compound & space group & theory & remark & bulk modulus [GPa] \\
\hline
InAlS₃ & R3̄ & SevenNet-0 (machine-learned potential) & - & 72 \\
Ca₂InN & Cmcm & DFT-PBEsol & doubtful: differences from other cells or methods may come from unequal k-meshes, smearings or other settings & 49 \\